Computed values

Formula & Symmetry & Functional & Net moment [μB/atom] \\
\hline
RbTl$_{2}$In$_{2}$Br$_{5}$ & P2 & r²SCAN+rVV10 & 0.00 \\
BaGe & Cmcm & r²SCAN+rVV10 & 0.00 \\